rutile TiO2 with 2 Sc for Ti and 1 O vacancy in 8 formula units, lowest arrangement found, (110) film at 0% biaxial strain, space group Imm2, the ideal rutile cell's axes a ≤ b
functional: DFT (LDA)
remark: not checked against measurements; for one orientation of the dopants
a: 4.598 angstrom
b lattice parameter: 4.598 angstrom
length of lattice vector c: 3.025 angstrom
V per formula unit: 31.92 Å3
largest deviation of α, β or γ from 90°: 3.3 degrees

gaseous InH(NEt2), name: (diethylamido)hydridoindium
functional: ωB97X-D3(BJ)
ZPE: 3.918 eV

bare NiAl(110), surface Al atom (bonded to 6 Ni and 4 Al, and to Ni of the adsorbate; level with the adsorbate-free surface's top heavy atom) beside reacted Ni(CO)4 (split into C3NiO3 (on Al and Ni) and CO (on Ni)), coverage 1.08 per nm²
functional: r²SCAN ΔSCF on r²SCAN+rVV10 geometries
remark: its lab check passed, but had no case like this; other products may be lower
Al 2p3/2 chemical shift referenced to the substrate's own Al 2p3/2 line: -0.01 eV
initial-state term of ΔEB(Al 2p3/2) relative to the substrate line: 0.26 eV
Al 2p3/2 final-state shift vs. the substrate line: -0.27 eV

diamond cubic Si (Fd-3m), Be on Si's site, charge -1, C3v but nearly Td symmetry, local vibrational mode: the 2nd highest of 2, degenerate
functional: DFT-r2SCAN
remark: less sure, as it changed much in a smaller cell
mode kinetic energy fraction on the defect Be: 0.48
mode KE fraction on one Si at 2.22 Å from defect Be (higher of 2 values): 0.06
lesser of the fractional contributions to the mode kinetic energy from the 2 Si neighbours 2.22 Å away from the Be of the defect: 0.05
mode KE fraction on one Si (2.29 Å from defect Be): 0.02
angle between ⟨110⟩ and the displacement of the defect Be atom: 1 degrees